Within r2SCAN+rVV10, HF/a-InGaZnO₄, clean amorphous surface (0.86 intact molecules per nm²) (remark: one small patch, and a learned potential made the glass; at best metastable, as a reacted form is lower in r2SCAN+rVV10) is found to have a shortest bond from adsorbate F to surface Zn of 2.32 Å, a shortest hydrogen bond donated by the adsorbate's F-H group, H···O distance of 1.31 Å and a largest F-H bond length change upon adsorption of 0.147 Å.

HF adsorbate on a fluorinated wz-ZnO(0001) slab with 5.6 bridging F per nm² (0.92 intact molecules per nm²) was studied in r2SCAN+rVV10 (remark: the slab has an unscreened polarization field; a bond of the surface opens), where its shortest bond from adsorbate F to surface Zn equals 2.03 Å, its closest H···F hydrogen-bonding contact from adsorbate F-H to the acceptor F equals 1.24 Å and its largest F-H bond length change upon adsorption equals 0.143 Å.